Simulation summary

Q: What does r²SCAN+rVV10 give for a Rb2Te2(010) slab (space group Pbam)?
A: The surface formation energy is 0.2 J m⁻².

Q: What does r2SCAN give for a Ta4NiGa(101) slab (space group P4/nbm) (treated as non-magnetic)?
A: The surface formation energy is 2.8 J m⁻².

Task: estimate the r2SCAN result for an Y2TeSe(01-18) slab (space group R3m).
Answer: surface formation energy 0.8 J m⁻²

Q: What does r2SCAN give for the (100) surface of Fe8Co2Ga (space group C2/m)?
A: The surface formation energy is 2.3 J m⁻².

Q: What does r2SCAN give for a GeSi7(11-20) slab (space group R3m)?
A: The surface formation energy is 1.7 J m⁻².

Q: What does r2SCAN give for the (010) surface of SrMgH4 (space group Cmc21)?
A: The surface formation energy is 0.4 J m⁻².

Task: estimate the r2SCAN result for a ScNi4Si(130) slab (space group Cmmm) (treated as non-magnetic).
Answer: surface formation energy 2.2 J m⁻²

Q: What does r2SCAN give for a Ba3SrCa2Mo2O12(110) slab (space group P-4m2)?
A: The surface formation energy is 1.0 J m⁻².

Q: What does r2SCAN give for the (100) surface of Rh (space group Fm-3m)?
A: The surface formation energy is 2.7 J m⁻².

Q: What does r2SCAN give for the (111) surface of Ga4GeS4 (space group Pa-3)?
A: The surface formation energy is 0.6 J m⁻².

Q: What does r²SCAN+rVV10 give for the (011) surface of orthorhombic SiP (space group Cmc21) (remark: may be polar)?
A: The surface formation energy is 0.7 J m⁻².

Task: estimate the r2SCAN result for the (110) surface of delta-YH2 (space group Fm-3m).
Answer: surface formation energy 1.1 J m⁻²